Calculated properties

Q: What does r2SCAN+rVV10//rev-vdW-DF2 give for the CH$_2$C(O)O + O → CHC(O)O + OH reaction with all species adsorbed on Ru(10$\bar{1}$5) (remark: the same calculation in rev-vdW-DF2 missed its lab check)?
A: The activation barrier from the separately adsorbed reactants is 1.53 eV.

Task: estimate the r2SCAN+rVV10 result for a polar o-phase (Pca21) HfO$_2$ (111) film with 5 layers of metal ions and vacuum on both sides (polar axis c, at +1.5% biaxial strain, with 1 × (OH⁻ added on the positive face and H⁺ added on the negative face) per 46 Å² cell) (remark: not checked against measurements).
Answer: mean bond length of OH bound to 2 cations (at the polarization's positive face) 2.22 Å and mean Bader charge of OH bound to 2 cations (at the polarization's positive face) -0.69 e